Computed values

bare TiN(100) versus amorphous SiO2 with 4.1 OH per nm², initial uptake of (2,4-dimethylpentadienyl)(ethylcyclopentadienyl)ruthenium after the inhibitor butanethiol (100 Pa; a layer with a one-molecule gap in each cell wherever it stays), precursor at 10 Pa by transition-state theory on r2SCAN+rVV10 (no better than guessing on published processes) (remark: this method missed its lab check on sticking probabilities; first steps on ideal surfaces, not a film's selectivity; one patch of a glass that a learned potential made; the limits are for a further step that takes 1 s or no time; the slab has a lower form; this approach missed its lab check on selectivity; uptake on SiO2 is rough; uptake on TiN(100) may be too low) → lower limit of log10 of the uptake rate on TiN(100) over that on SiO2 (150 °C) -76.3, lower limit of log10 of the uptake rate on TiN(100) over that on SiO2 (250 °C) -55.7, lower limit of log10 of the uptake rate on TiN(100) over that on SiO2 (350 °C) -47.7, upper limit of log10 of the uptake rate on TiN(100) over that on SiO2 (150 °C) -60.0, upper limit of log10 of the uptake rate on TiN(100) over that on SiO2 (250 °C) -48.8, upper limit of log10 of the uptake rate on TiN(100) over that on SiO2 (350 °C) -42.0